crystalline Hf3TaN4/amorphous HfO2 gate stack, interfacial oxygen 2 nm⁻²
functional: r²SCAN
remark: a learned potential made the glass; this method failed its lab check
EWF: 3.787 eV

W3Ru/amorphous ZrO2 gate stack
functional: r²SCAN
remark: a learned potential made the glass; this method failed a lab check: effective work function on HfO₂
EWF: 4.128 eV

crystalline VW/amorphous HfSiO4 gate stack, interfacial oxygen 7 nm⁻²
functional: r²SCAN
remark: a learned potential made the glass; this method failed its lab check
EWF: 4.928 eV

crystalline HfWN2/amorphous HfO2 gate stack, interfacial oxygen 4.5 nm⁻²
functional: r²SCAN
remark: a learned potential made the glass; this method failed its lab check
EWF: 4.322 eV

largely disordered Al3Be/amorphous ZrO2 gate stack, interfacial oxygen 4.5 nm⁻²
functional: r²SCAN
remark: a learned potential made the glass; this method failed its lab check
EWF: 3.723 eV

crystalline Ir3Hf on amorphous Al2O3
functional: r²SCAN
remark: a learned potential made the glass; this method failed its lab check
EWF: 4.782 eV

crystalline MoZr/amorphous ZrO2 gate stack, interfacial oxygen 4.5 nm⁻²
functional: r²SCAN
remark: a learned potential made the glass; this method failed its lab check
EWF: 3.882 eV

Ti3Ru/amorphous HfO2 gate stack
functional: r²SCAN
remark: a learned potential made the glass; this method failed a lab check: effective work function on HfO₂
EWF: 3.606 eV

largely disordered PdSc/amorphous HfSiO4 gate stack
functional: r²SCAN
remark: a learned potential made the glass; this method failed its lab check
EWF: 3.676 eV

crystalline Ru/amorphous HfO2 gate stack, interfacial oxygen 2 nm⁻²
functional: r²SCAN
remark: a learned potential made the glass; this method failed its lab check
EWF: 4.596 eV

Pb3Pd/amorphous HfO2 gate stack
functional: r²SCAN
remark: a learned potential made the glass; this method failed a lab check: effective work function on HfO₂
EWF: 4.233 eV

crystalline Mo3Ru/amorphous ZrO2 gate stack
functional: r²SCAN
remark: a learned potential made the glass; this method failed its lab check
EWF: 4.175 eV

Ir3Ru/amorphous Al2O3 gate stack
functional: r²SCAN
remark: a learned potential made the glass; this method failed a lab check: effective work function on HfO₂
EWF: 4.995 eV

crystalline IrPt/amorphous ZrO2 gate stack
functional: r²SCAN
remark: a learned potential made the glass; this method failed its lab check
EWF: 4.967 eV

largely disordered WY/amorphous HfO2 gate stack, interfacial oxygen 2 nm⁻²
functional: r²SCAN
remark: a learned potential made the glass; this method failed its lab check
EWF: 3.422 eV

CdW on amorphous ZrO2
functional: r²SCAN
remark: a learned potential made the glass; this method failed a lab check: effective work function on HfO₂
EWF: 3.958 eV

largely disordered Ni3Zr/amorphous HfO2 gate stack
functional: r²SCAN
remark: a learned potential made the glass; this method failed its lab check
EWF: 3.959 eV

Ir3Sb/amorphous SiO2 gate stack
functional: r²SCAN
remark: a learned potential made the glass
EWF: 4.688 eV
Φm of the separated electrode: 4.511 eV
work of adhesion Wad for rigid separation: 0.237 J/m2

BaLu/amorphous Al2O3 gate stack
functional: r²SCAN
remark: a learned potential made the glass; this method failed a lab check: effective work function on HfO₂
EWF: 3.213 eV

MoTi/amorphous SiO2 gate stack
functional: r²SCAN
remark: a learned potential made the glass
EWF: 3.861 eV
Φm of the separated electrode: 3.611 eV
work of adhesion Wad for rigid separation: 2.848 J/m2

crystalline MoZrC2/amorphous HfO2 gate stack
functional: r²SCAN
remark: a learned potential made the glass; this method failed its lab check
EWF: 4.261 eV

crystalline Al3Tc/amorphous ZrO2 gate stack
functional: r²SCAN
remark: a learned potential made the glass; this method failed its lab check
EWF: 3.768 eV

crystalline Zr3Mo/amorphous HfSiO4 gate stack, interfacial oxygen 2 nm⁻²
functional: r²SCAN
remark: a learned potential made the glass; this method failed its lab check
EWF: 3.839 eV

Nb3Be on amorphous Al2O3
functional: r²SCAN
remark: a learned potential made the glass; this method failed a lab check: effective work function on HfO₂
EWF: 3.865 eV

crystalline Ti3WN4/amorphous ZrO2 gate stack, interfacial oxygen 4.5 nm⁻²
functional: r²SCAN
remark: a learned potential made the glass; this method failed its lab check
EWF: 4.575 eV

largely disordered Tl/amorphous Al2O3 gate stack, interfacial oxygen 4.5 nm⁻²
functional: r²SCAN
remark: a learned potential made the glass; this method failed its lab check
EWF: 4.689 eV

SbW/amorphous SiO2 gate stack
functional: r²SCAN
remark: a learned potential made the glass
EWF: 4.399 eV
Φm of the separated electrode: 4.413 eV
work of adhesion Wad for rigid separation: 0.029 J/m2

crystalline CuRu/amorphous HfSiO4 gate stack, interfacial oxygen 7 nm⁻²
functional: r²SCAN
remark: a learned potential made the glass; this method failed its lab check
EWF: 5.846 eV

Ir3Hf/amorphous SiO2 gate stack
functional: r²SCAN
remark: a learned potential made the glass
EWF: 4.316 eV
Φm of the separated electrode: 4.043 eV

crystalline Mo3Ti/amorphous Al2O3 gate stack, interfacial oxygen 2 nm⁻²
functional: r²SCAN
remark: a learned potential made the glass; this method failed its lab check
EWF: 4.263 eV

AlMo/amorphous HfO2 gate stack
functional: r²SCAN
remark: a learned potential made the glass; this method failed a lab check: effective work function on HfO₂
EWF: 3.690 eV

crystalline Au3W/amorphous Al2O3 gate stack, interfacial oxygen 2 nm⁻²
functional: r²SCAN
remark: a learned potential made the glass; this method failed its lab check
EWF: 5.217 eV